Calculated properties

According to r²SCAN, hexagonal Zr3NiLiCuAl3 (space group P-62c, #190) (under 6 GPa pressure) has a change in volume of -4.601 %.